r²SCAN run on Ra2ScPuO6 (Fm-3m) finished: n-type DOS effective mass = 19 m_0, 300 K effective density of conduction-band states NC = 2.1e+21 cm⁻³, separation between the lowest conduction band and the next one of the same spin = 0.59 eV, hole eff. mass = 7.5 m_0, valence-band density-of-states effective mass = 9.0 m_0, valence band effective density of states Nv at room temperature = 6.8e+20 cm⁻³
r2SCAN+U run on GdCrSeO6 (P-31c) finished: n-type DOS effective mass = 2.2 m_0, 300 K effective density of conduction-band states NC = 8e+19 cm⁻³, separation between the lowest conduction band and the next one of the same spin = 0.05 eV, hole eff. mass = 8.1 m_0, valence-band density-of-states effective mass = 10 m_0, valence band effective density of states Nv at room temperature = 8.1e+20 cm⁻³
r2SCAN+rVV10 run on LiTlI4 (I-4) finished: n-type DOS effective mass = 0.86 m_0, 300 K effective density of conduction-band states NC = 2e+19 cm⁻³, energy of the next conduction band above the lowest one = 2.81 eV, hole eff. mass = 1.5 m_0, valence-band density-of-states effective mass = 2.9 m_0, valence band effective density of states Nv at room temperature = 1.2e+20 cm⁻³
r2SCAN+rVV10 run on FrBrCl (I4/mmm) finished: n-type DOS effective mass = 2.6 m_0, 300 K effective density of conduction-band states NC = 1.1e+20 cm⁻³, energy of the next conduction band above the lowest one = 2.28 eV, hole eff. mass = 1.7 m_0, valence-band density-of-states effective mass = 6.1 m_0, valence band effective density of states Nv at room temperature = 3.8e+20 cm⁻³
r²SCAN run on V2S3 (P21/m) finished: n-type DOS effective mass = 4.9 m_0, 300 K effective density of conduction-band states NC = 2.7e+20 cm⁻³, separation between the lowest conduction band and the next one of the same spin = 0.00 eV, hole eff. mass = 1.8 m_0, valence-band density-of-states effective mass = 1.5 m_0, valence band effective density of states Nv at room temperature = 4.6e+19 cm⁻³
r2SCAN+U run on Li8Fe4O11 (P1) finished: n-type DOS effective mass = 13 m_0, 300 K effective density of conduction-band states NC = 1.2e+21 cm⁻³, separation between the lowest conduction band and the next one of the same spin = 0.15 eV, hole eff. mass = 35 m_0, valence-band density-of-states effective mass = 14 m_0, valence band effective density of states Nv at room temperature = 1.3e+21 cm⁻³
r2SCAN+rVV10 run on SrHgRe2O8 (C2/m) finished: n-type DOS effective mass = 2.8 m_0, 300 K effective density of conduction-band states NC = 1.2e+20 cm⁻³, energy of the next conduction band above the lowest one = 0.00 eV, hole eff. mass = 7.5 m_0, valence-band density-of-states effective mass = 5.1 m_0, valence band effective density of states Nv at room temperature = 2.9e+20 cm⁻³
r2SCAN+rVV10 run on C4H8N2O2 (Pbca) finished: n-type DOS effective mass = 15 m_0, 300 K effective density of conduction-band states NC = 1.4e+21 cm⁻³, energy of the next conduction band above the lowest one = 0.00 eV, hole eff. mass = 2.4 m_0, valence-band density-of-states effective mass = 2.4 m_0, valence band effective density of states Nv at room temperature = 9.6e+19 cm⁻³
r2SCAN+U+rVV10 run on Rb3FeBr5 (Ibam) finished: n-type DOS effective mass = 22 m_0, 300 K effective density of conduction-band states NC = 2.6e+21 cm⁻³, separation between the lowest conduction band and the next one of the same spin = 0.25 eV, hole eff. mass = 48 m_0, valence-band density-of-states effective mass = 18 m_0, valence band effective density of states Nv at room temperature = 1.9e+21 cm⁻³
r²SCAN run on ordered Ge0.4375Si0.5625 (Pm) finished: n-type DOS effective mass = 0.67 m_0, 300 K effective density of conduction-band states NC = 1.4e+19 cm⁻³, energy of the next conduction band above the lowest one = 0.06 eV, hole eff. mass = 0.27 m_0, valence-band density-of-states effective mass = 0.57 m_0, valence band effective density of states Nv at room temperature = 1.1e+19 cm⁻³
r²SCAN run on MoSI (F-43m) finished: n-type DOS effective mass = 1.4 m_0, 300 K effective density of conduction-band states NC = 4.1e+19 cm⁻³, energy of the next conduction band above the lowest one = 0.58 eV, hole eff. mass = 6.2 m_0, valence-band density-of-states effective mass = 10 m_0, valence band effective density of states Nv at room temperature = 7.9e+20 cm⁻³
r2SCAN+rVV10 run on LiPaBr6 (C2) finished: n-type DOS effective mass = 37 m_0, 300 K effective density of conduction-band states NC = 5.7e+21 cm⁻³, energy of the next conduction band above the lowest one = 0.17 eV, hole eff. mass = 1.7 m_0, valence-band density-of-states effective mass = 2.7 m_0, valence band effective density of states Nv at room temperature = 1.1e+20 cm⁻³
r2SCAN+rVV10 run on C24H26Br2Si2 (P-1) finished: n-type DOS effective mass = 12 m_0, 300 K effective density of conduction-band states NC = 1.1e+21 cm⁻³, energy of the next conduction band above the lowest one = 1.29 eV, hole eff. mass = 4.6 m_0, valence-band density-of-states effective mass = 4.7 m_0, valence band effective density of states Nv at room temperature = 2.5e+20 cm⁻³
r2SCAN+rVV10 run on Cs2NaGdI6 (Fm-3m) finished: n-type DOS effective mass = 26 m_0, 300 K effective density of conduction-band states NC = 3.3e+21 cm⁻³, separation between the lowest conduction band and the next one of the same spin = 0.04 eV, energy separation to the opposite-spin conduction band minimum = 0.71 eV, hole eff. mass = 1.3 m_0, valence-band density-of-states effective mass = 4.9 m_0
r2SCAN+U run on BaMnB2O5 (P2_1/c) finished: n-type DOS effective mass = 0.62 m_0, 300 K effective density of conduction-band states NC = 1.2e+19 cm⁻³, separation between the lowest conduction band and the next one of the same spin = 0.78 eV, valence-band density-of-states effective mass = 17 m_0, valence band effective density of states Nv at room temperature = 1.7e+21 cm⁻³, separation of the two highest valence bands in the VBM spin channel = 0.39 eV
r2SCAN+rVV10 run on C16H16NOP (P2_1) finished: n-type DOS effective mass = 13 m_0, 300 K effective density of conduction-band states NC = 1.2e+21 cm⁻³, energy of the next conduction band above the lowest one = 0.00 eV, hole eff. mass = 24 m_0, valence-band density-of-states effective mass = 14 m_0, valence band effective density of states Nv at room temperature = 1.3e+21 cm⁻³
r2SCAN+U run on MnSc2CrO6 (P2_1/c) finished: n-type DOS effective mass = 4.3 m_0, 300 K effective density of conduction-band states NC = 2.2e+20 cm⁻³, separation between the lowest conduction band and the next one of the same spin = 1.37 eV, hole eff. mass = 4.1 m_0, valence-band density-of-states effective mass = 4.8 m_0, valence band effective density of states Nv at room temperature = 2.6e+20 cm⁻³
r²SCAN run on SrEuAg2Te2F2 (P4mm) finished: n-type DOS effective mass = 0.16 m_0, 300 K effective density of conduction-band states NC = 1.6e+18 cm⁻³, separation between the lowest conduction band and the next one of the same spin = 1.05 eV, energy separation to the opposite-spin conduction band minimum = 0.14 eV, valence-band density-of-states effective mass = 28 m_0, valence band effective density of states Nv at room temperature = 3.7e+21 cm⁻³
r2SCAN+rVV10 run on Zn3AsAt3 (Pm) finished: n-type DOS effective mass = 0.11 m_0, 300 K effective density of conduction-band states NC = 9.4e+17 cm⁻³, energy of the next conduction band above the lowest one = 0.83 eV, hole eff. mass = 0.99 m_0, valence-band density-of-states effective mass = 1.4 m_0, valence band effective density of states Nv at room temperature = 4e+19 cm⁻³
r²SCAN run on Ba3MgNp2O9 (P-3m1) finished: n-type DOS effective mass = 6.7 m_0, 300 K effective density of conduction-band states NC = 4.4e+20 cm⁻³, separation between the lowest conduction band and the next one of the same spin = 0.03 eV, hole eff. mass = 4.3 m_0, valence-band density-of-states effective mass = 4.4 m_0, valence band effective density of states Nv at room temperature = 2.3e+20 cm⁻³
r²SCAN run on Cs2H2SiP4O14 (P-1) finished: n-type DOS effective mass = 0.51 m_0, 300 K effective density of conduction-band states NC = 9.2e+18 cm⁻³, energy of the next conduction band above the lowest one = 1.49 eV, hole eff. mass = 6.6 m_0, valence-band density-of-states effective mass = 7.8 m_0, valence band effective density of states Nv at room temperature = 5.5e+20 cm⁻³
r2SCAN+U run on BaCo2V2O8 (barium cobalt vanadate) (R-3) finished: n-type DOS effective mass = 7.4 m_0, 300 K effective density of conduction-band states NC = 5.1e+20 cm⁻³, separation between the lowest conduction band and the next one of the same spin = 0.17 eV, hole eff. mass = 5.3 m_0, valence-band density-of-states effective mass = 11 m_0, valence band effective density of states Nv at room temperature = 9e+20 cm⁻³
r2SCAN+rVV10 run on C11H11BrO2S (Cc) finished: n-type DOS effective mass = 6.5 m_0, 300 K effective density of conduction-band states NC = 4.2e+20 cm⁻³, energy of the next conduction band above the lowest one = 0.00 eV, hole eff. mass = 6.4 m_0, valence-band density-of-states effective mass = 8.5 m_0, valence band effective density of states Nv at room temperature = 6.2e+20 cm⁻³
r²SCAN run on CaZrO3 (calcium zirconium trioxide) (Pbam) finished: n-type DOS effective mass = 0.90 m_0, 300 K effective density of conduction-band states NC = 2.1e+19 cm⁻³, energy of the next conduction band above the lowest one = 0.15 eV, hole eff. mass = 2.7 m_0, valence-band density-of-states effective mass = 3.8 m_0, valence band effective density of states Nv at room temperature = 1.9e+20 cm⁻³
r2SCAN+rVV10 run on K4ZnBi2 (C222_1) finished: n-type DOS effective mass = 0.17 m_0, 300 K effective density of conduction-band states NC = 1.8e+18 cm⁻³, energy of the next conduction band above the lowest one = 0.94 eV, hole eff. mass = 1.9 m_0, valence-band density-of-states effective mass = 5.3 m_0, valence band effective density of states Nv at room temperature = 3.1e+20 cm⁻³
r2SCAN+rVV10 run on ordered Sr1.5Ca0.5PaP3 (C2/m) finished: n-type DOS effective mass = 0.88 m_0, 300 K effective density of conduction-band states NC = 2.1e+19 cm⁻³, energy of the next conduction band above the lowest one = 0.22 eV, hole eff. mass = 2.1 m_0, valence-band density-of-states effective mass = 4.0 m_0, valence band effective density of states Nv at room temperature = 2e+20 cm⁻³
r2SCAN+rVV10 run on Na2Sr3ThS6 (C2/m) finished: n-type DOS effective mass = 0.73 m_0, 300 K effective density of conduction-band states NC = 1.6e+19 cm⁻³, energy of the next conduction band above the lowest one = 0.59 eV, hole eff. mass = 2.6 m_0, valence-band density-of-states effective mass = 3.1 m_0, valence band effective density of states Nv at room temperature = 1.4e+20 cm⁻³
r2SCAN+rVV10 run on Ba2Ce3Se8 (C2/m) finished: n-type DOS effective mass = 33 m_0, 300 K effective density of conduction-band states NC = 4.7e+21 cm⁻³, energy of the next conduction band above the lowest one = 0.00 eV, hole eff. mass = 2.4 m_0, valence-band density-of-states effective mass = 3.9 m_0, valence band effective density of states Nv at room temperature = 1.9e+20 cm⁻³
r2SCAN+rVV10 run on Cs2PaSe3 (C2/m) finished: n-type DOS effective mass = 8.0 m_0, 300 K effective density of conduction-band states NC = 5.7e+20 cm⁻³, separation between the lowest conduction band and the next one of the same spin = 0.02 eV, valence-band density-of-states effective mass = 27 m_0, valence band effective density of states Nv at room temperature = 3.6e+21 cm⁻³, separation of the two highest valence bands in the VBM spin channel = 1.53 eV
r²SCAN run on Sr4RhO6 (R-3c) finished: n-type DOS effective mass = 5.4 m_0, 300 K effective density of conduction-band states NC = 3.2e+20 cm⁻³, separation between the lowest conduction band and the next one of the same spin = 0.00 eV, energy separation to the opposite-spin conduction band minimum = 2.21 eV, hole eff. mass = 2.5 m_0, valence-band density-of-states effective mass = 3.2 m_0
r²SCAN run on CaY2Ge4O12 (Cmme) finished: n-type DOS effective mass = 0.45 m_0, 300 K effective density of conduction-band states NC = 7.4e+18 cm⁻³, energy of the next conduction band above the lowest one = 1.28 eV, hole eff. mass = 3.5 m_0, valence-band density-of-states effective mass = 6.1 m_0, valence band effective density of states Nv at room temperature = 3.7e+20 cm⁻³
r²SCAN run on Pm2O2(CO3) (Cmcm) finished: n-type DOS effective mass = 1.8 m_0, 300 K effective density of conduction-band states NC = 5.8e+19 cm⁻³, energy of the next conduction band above the lowest one = 0.00 eV, hole eff. mass = 1.8 m_0, valence-band density-of-states effective mass = 3.1 m_0, valence band effective density of states Nv at room temperature = 1.4e+20 cm⁻³